First-principles data

* orthorhombic Cu5Ga4Mg2 [No. 69]: r2SCAN formation energy -0.10 eV per atom
* tetragonal Ca2NiRhSi2 [No. 115]: r2SCAN formation energy -0.70 eV per atom
* tetragonal AsGeNi6 [No. 123]: r2SCAN formation energy -0.18 eV per atom
* triclinic ClCuGdO6Se2 [No. 2]: r2SCAN formation energy -1.56 eV per atom
* Rb2MnSiSe4 [Fddd]: r²SCAN+rVV10 formation energy -1.06 eV per atom
* monoclinic Au2Ba6HI3 [No. 12]: r²SCAN+rVV10 formation energy -1.13 eV per atom
* CdSb2 [I4122]: r²SCAN+rVV10 formation energy -0.04 eV per atom
* tetragonal AgRu2Zn9 [No. 123]: r2SCAN formation energy -0.11 eV per atom
* cubic Br6Hg7P4Sn [No. 198]: r²SCAN+rVV10 formation energy -0.42 eV per atom
* triclinic Cs4O8P2Pd [No. 2]: r2SCAN formation energy -2.18 eV per atom
* orthorhombic CuF6KNi [No. 74]: r²SCAN+U formation energy -2.20 eV per atom
* cubic O6Ra2TeZn [No. 225]: r2SCAN formation energy -2.10 eV per atom
* YCuZn11 [C2/m]: r2SCAN formation energy -0.23 eV per atom
* orthorhombic LaO8RuSr3Zn [No. 38]: r2SCAN formation energy -2.58 eV per atom
* ZnCrRhO4 [Imma]: r²SCAN+U formation energy -1.75 eV per atom
* orthorhombic BLaPt3 [No. 74]: r2SCAN formation energy -0.92 eV per atom